First-principles data

When an ordered monolayer of the amine C6H7N (R-NH2 → RNH2*, R = phenyl) on bare tetragonal SrTiO3(001), SrO-ended (3.3 molecules per nm², 1 per cell) is calculated with rev-vdW-DF2 (remark: this kind of calculation missed its lab check; such tilts were far too large), the tilt of the tails from the surface normal is 55 degrees.
When an ordered monolayer of the alcohol C10H5F17O (R-OH → RO* + H*, R = 1H,1H,2H,2H-perfluorodecyl, H* on a surface anion) on clean AlN(10-10) surface (3.24 molecules per nm², 1 per cell) is calculated with rev-vdW-DF2 (remark: this kind of calculation missed its lab check; such tilts were far too large), the tilt of the tails from the surface normal is 40 degrees.
We ran rev-vdW-DF2 on an ordered monolayer of the aminosilane C10H16F9NSi (O-H* + R-SiMe2(NMe2) → O-SiMe2R* + HNMe2, R = 1H,1H,2H,2H-perfluorohexyl) on 4H-SiC(0001) with one OH on every top-layer Si atom (2.04 molecules per nm², 1 per cell) (remark: this kind of calculation missed its lab check; on the hexagonally stacked one of this polytype's two terraces; such tilts were far too large) and found that its tilt of the tails from the surface normal is 47 degrees.
We ran rev-vdW-DF2 on an ordered monolayer of the thiol C12H10S (R-SH → RS* + H*, R = biphenyl-4-yl, H* on a surface anion) on bare rutile SnO2(110) (2.33 molecules per nm², 1 per cell) (remark: this kind of calculation missed its lab check; sensitive to the slab's thickness; such tilts were far too large) and found that its tilt of the tails from the surface normal is 57 degrees.
We ran rev-vdW-DF2 on an ordered monolayer of the alkyne C6H10 (R-C≡CH → RCC* + ½ H2, R = butyl) on unmodified gold (111) (4.58 molecules per nm², 1 per cell) (remark: this kind of calculation missed its lab check; such tilts were far too large; without the herringbone reconstruction) and found that its tilt of the tails from the surface normal is 45 degrees.
When an ordered monolayer of the carboxylic acid C12H25NO2 (R-COOH → RCOO* + ½ H2, R = 11-aminoundecyl) on unmodified silver (111) (4.63 molecules per nm², 1 per cell) is calculated with rev-vdW-DF2 (remark: this kind of calculation missed its lab check; such tilts were far too large), the tilt of the tails from the surface normal is 38 degrees.
We ran rev-vdW-DF2 on an ordered monolayer of the thiol C10H5F17S (R-SH → RS* + ½ H2, R = 1H,1H,2H,2H-perfluorodecyl) on bare Pd(111) (3.05 molecules per nm², 1 per cell) (remark: this kind of calculation missed its lab check; r2SCAN+rVV10's magnetism here may be an artefact; such tilts were far too large) and found that its tilt of the tails from the surface normal is 46 degrees.
When an ordered monolayer of the aminosilane C12H29NSi (O-H* + R-SiMe2(NMe2) → O-SiMe2R* + HNMe2, R = octyl) on hydroxylated monoclinic HfO2(-111) with 2.3 terminal and 2.3 bridging OH per nm² (2.29 molecules per nm², 1 per cell) is calculated with rev-vdW-DF2 (remark: this kind of calculation missed its lab check; such tilts were far too large), the tilt of the tails from the surface normal is 65 degrees.